DFT results

ordered GaSb0.5As0.5 in I-42d, #122, pair: As Sb by PET-MAD scaled to r2SCAN+rVV10, in a cluster expansion on structures that the potential relaxed and DFT didn't → order–disorder transition temperature from an MLIP-based cluster expansion scaled to DFT 280 K, temperature at which the structure becomes fully disordered in a machine-learning potential's cluster expansion, rescaled to DFT 290 K, antisite concentration at 1000 K from a DFT-scaled cluster expansion of a machine-learned potential 49.9 %, energy of ordering from an MLFF-trained cluster expansion scaled to density functional theory 9 meV/atom
YPdPt4Al2 in I4/mmm, pair: Pd Pt by PET-MAD scaled to r2SCAN, in a cluster expansion on structures that the potential relaxed and DFT didn't → order–disorder transition temperature from an MLIP-based cluster expansion scaled to DFT 820 K, temperature at which the structure becomes fully disordered in a machine-learning potential's cluster expansion, rescaled to DFT 3830 K, antisite concentration at 1000 K from a DFT-scaled cluster expansion of a machine-learned potential 41.2 %, energy of ordering from an MLFF-trained cluster expansion scaled to density functional theory 22 meV/atom
ordered chalcopyrite P2SnZn, pair: Sn Zn by PET-MAD scaled to r2SCAN, in a cluster expansion on structures that the potential relaxed and DFT didn't → order–disorder transition temperature from an MLIP-based cluster expansion scaled to DFT 1330 K, temperature at which the structure becomes fully disordered in a machine-learning potential's cluster expansion, rescaled to DFT 1410 K, antisite concentration at 1000 K from a DFT-scaled cluster expansion of a machine-learned potential 0.1 %, energy of ordering from an MLFF-trained cluster expansion scaled to density functional theory 79 meV/atom
N3ScTi2 in P-3m1, #164, pair: Sc Ti by PET-MAD scaled to r2SCAN, in a cluster expansion on structures that the potential relaxed and DFT didn't → order–disorder transition temperature from an MLIP-based cluster expansion scaled to DFT 500 K, temperature at which the structure becomes fully disordered in a machine-learning potential's cluster expansion, rescaled to DFT 520 K, antisite concentration at 1000 K from a DFT-scaled cluster expansion of a machine-learned potential 66.7 %, energy of ordering from an MLFF-trained cluster expansion scaled to density functional theory 15 meV/atom